According to LDA, CaScIn6 (space group No. 123) (remark: doubtful: it includes the strain energy of another functional's geometry) has an E_f of -0.39 eV atom⁻¹.
At the PET-OMAD-S (machine-learned potential) level, ScHf2TiC4 (space group No. 10) shows an E_f of -0.78 eV atom⁻¹.
According to HSE06, ordered Sn1.75Si0.25C (space group No. 156) (remark: doubtful: it includes the strain energy of another functional's geometry) has an E_f of 0.74 eV atom⁻¹.
According to optB86b-vdW, Re5Ga (space group No. 65) (remark: doubtful: it includes the strain energy of another functional's geometry) has an E_f of 0.18 eV atom⁻¹.